amorphous InGaZnO₄ with a low mass density of 5.24 g cm⁻³, Zn atom (bonded to 5 O; 3.61 Å from the defect) at interstitial H (charge -1; as H on metal; nearest metals In at 1.8 Å, In at 2.9 Å, Zn at 3.3 Å, In at 3.4 Å and Zn at 3.5 Å); DFT (r2SCAN) (remark: such values missed their lab check; a learned potential made the glass; usually not the lowest form at this charge); C_Q (e²qQ/h) of ⁶⁷Zn 24.2 MHz; quadrupolar asymmetry 0.07